Formula & Symmetry & Theory & Result \\
\hline
tetragonal In5IrCa & P4/mmm & r2SCAN & interband imaginary permittivity ε″ at 3 eV 10; interband imaginary permittivity ε″ at 5 eV 5.7 \\
Mg3Ag5 & P4/mmm & r2SCAN & interband imaginary permittivity ε″ at 0.5 eV 89; interband imaginary permittivity ε″ at 0.75 eV 45; interband imaginary permittivity ε″ at 1 eV 15; interband imaginary permittivity ε″ at 1.25 eV 8.9; interband imaginary permittivity ε″ at 1.5 eV 6.8; interband imaginary permittivity ε″ at 2 eV 4.9 \\
tetragonal ZnPd4Sc5 & P4/mmm & r2SCAN & interband imaginary permittivity ε″ at 0.5 eV 38; interband imaginary permittivity ε″ at 0.75 eV 19; interband imaginary permittivity ε″ at 1 eV 20; interband imaginary permittivity ε″ at 1.25 eV 12; interband imaginary permittivity ε″ at 1.5 eV 10; interband imaginary permittivity ε″ at 2 eV 6.1 \\
tetragonal GaZnAu2Ba & I-4m2 & r2SCAN & interband imaginary permittivity ε″ at 3 eV 6.1; interband imaginary permittivity ε″ at 5 eV 5.2 \\
rhombohedral ordered PdIn0.75Al0.25 & R3 & r2SCAN & interband imaginary permittivity ε″ at 3 eV 12; interband imaginary permittivity ε″ at 5 eV 6.0 \\
orthorhombic Zn3Ir2Sr3 & Cmcm & r2SCAN & interband imaginary permittivity ε″ at 0.5 eV 39; interband imaginary permittivity ε″ at 0.75 eV 33; interband imaginary permittivity ε″ at 1 eV 26; interband imaginary permittivity ε″ at 1.25 eV 25; interband imaginary permittivity ε″ at 1.5 eV 23; interband imaginary permittivity ε″ at 2 eV 16 \\
tetragonal CrNbTa2 & P4/mmm & r2SCAN & interband imaginary permittivity ε″ at 0.5 eV 60; interband imaginary permittivity ε″ at 0.75 eV 41; interband imaginary permittivity ε″ at 1 eV 34; interband imaginary permittivity ε″ at 1.25 eV 26; interband imaginary permittivity ε″ at 1.5 eV 22; interband imaginary permittivity ε″ at 2 eV 19 \\
tetragonal AuPt2Zr & I-4m2 & r2SCAN & interband imaginary permittivity ε″ at 0.5 eV 0.66; interband imaginary permittivity ε″ at 0.75 eV 3.9; interband imaginary permittivity ε″ at 1 eV 6.0; interband imaginary permittivity ε″ at 1.25 eV 8.1; interband imaginary permittivity ε″ at 1.5 eV 13; interband imaginary permittivity ε″ at 2 eV 18 \\
trigonal ThBi2Ba3O9 & P-3m1 & r2SCAN & interband imaginary permittivity ε″ at 3 eV 2.0; interband imaginary permittivity ε″ at 5 eV 1.5 \\
hexagonal Ir3BaSi2 & P6/mmm & r2SCAN & interband imaginary permittivity ε″ at 0.5 eV 85; interband imaginary permittivity ε″ at 0.75 eV 46; interband imaginary permittivity ε″ at 1 eV 24; interband imaginary permittivity ε″ at 1.25 eV 20; interband imaginary permittivity ε″ at 1.5 eV 16; interband imaginary permittivity ε″ at 2 eV 12 \\
monoclinic Au3Ca2Ge2 & C2/m & r2SCAN & interband imaginary permittivity ε″ at 0.5 eV 37; interband imaginary permittivity ε″ at 0.75 eV 32; interband imaginary permittivity ε″ at 1 eV 41; interband imaginary permittivity ε″ at 1.25 eV 33; interband imaginary permittivity ε″ at 1.5 eV 26; interband imaginary permittivity ε″ at 2 eV 19 \\
CaNi2B & P6222 & r2SCAN & interband imaginary permittivity ε″ at 0.5 eV 67; interband imaginary permittivity ε″ at 0.75 eV 36; interband imaginary permittivity ε″ at 1 eV 42; interband imaginary permittivity ε″ at 1.25 eV 43; interband imaginary permittivity ε″ at 1.5 eV 28; interband imaginary permittivity ε″ at 2 eV 18 \\
orthorhombic Zn5MgSr6 & Cmmm & r2SCAN & interband imaginary permittivity ε″ at 3 eV 4.0; interband imaginary permittivity ε″ at 5 eV 3.5 \\
tetragonal Ga4InCu3La2 & P-4m2 & r2SCAN & interband imaginary permittivity ε″ at 3 eV 12; interband imaginary permittivity ε″ at 5 eV 9.1 \\
SrSn6Bi2 & C2/m & r²SCAN+rVV10 & interband imaginary permittivity ε″ at 0.5 eV 67; interband imaginary permittivity ε″ at 0.75 eV 62; interband imaginary permittivity ε″ at 1 eV 60; interband imaginary permittivity ε″ at 1.25 eV 50; interband imaginary permittivity ε″ at 1.5 eV 43; interband imaginary permittivity ε″ at 2 eV 30 \\
orthorhombic Ga5Ru6Ta & Cmmm & r2SCAN & interband imaginary permittivity ε″ at 3 eV 18; interband imaginary permittivity ε″ at 5 eV 9.9 \\
rhombohedral Cu2SF & R-3m & r2SCAN & interband imaginary permittivity ε″ at 0.5 eV 19; interband imaginary permittivity ε″ at 0.75 eV 14; interband imaginary permittivity ε″ at 1 eV 3.0; interband imaginary permittivity ε″ at 1.25 eV 0.87; interband imaginary permittivity ε″ at 1.5 eV 1.6; interband imaginary permittivity ε″ at 2 eV 1.3 \\
Nb3Mo3B4 & Amm2 & r2SCAN & interband imaginary permittivity ε″ at 3 eV 21; interband imaginary permittivity ε″ at 5 eV 14 \\
orthorhombic AlGaY2Ge & Pmmn & r2SCAN & interband imaginary permittivity ε″ at 3 eV 11; interband imaginary permittivity ε″ at 5 eV 10 \\
hexagonal Al3CuPd2Hf3 & P-62m & r2SCAN & interband imaginary permittivity ε″ at 0.5 eV 34; interband imaginary permittivity ε″ at 0.75 eV 43; interband imaginary permittivity ε″ at 1 eV 47; interband imaginary permittivity ε″ at 1.25 eV 33; interband imaginary permittivity ε″ at 1.5 eV 31; interband imaginary permittivity ε″ at 2 eV 28 \\
orthorhombic Cu2F3 & Imm2 & r²SCAN+U & interband imaginary permittivity ε″ at 3 eV 0.73; interband imaginary permittivity ε″ at 5 eV 0.56 \\
hexagonal yttrium trialuminide (YAl3) & P6_3/mmc & r2SCAN & interband imaginary permittivity ε″ at 0.5 eV 50; interband imaginary permittivity ε″ at 0.75 eV 46; interband imaginary permittivity ε″ at 1 eV 42; interband imaginary permittivity ε″ at 1.25 eV 35; interband imaginary permittivity ε″ at 1.5 eV 33; interband imaginary permittivity ε″ at 2 eV 31 \\
cubic InPt7 & Fm-3m & r2SCAN & interband imaginary permittivity ε″ at 0.5 eV 166; interband imaginary permittivity ε″ at 0.75 eV 57; interband imaginary permittivity ε″ at 1 eV 47; interband imaginary permittivity ε″ at 1.25 eV 38; interband imaginary permittivity ε″ at 1.5 eV 25; interband imaginary permittivity ε″ at 2 eV 16 \\
orthorhombic Al5PtIrSr & Imm2 & r2SCAN & interband imaginary permittivity ε″ at 0.5 eV 49; interband imaginary permittivity ε″ at 0.75 eV 36; interband imaginary permittivity ε″ at 1 eV 31; interband imaginary permittivity ε″ at 1.25 eV 32; interband imaginary permittivity ε″ at 1.5 eV 25; interband imaginary permittivity ε″ at 2 eV 12 \\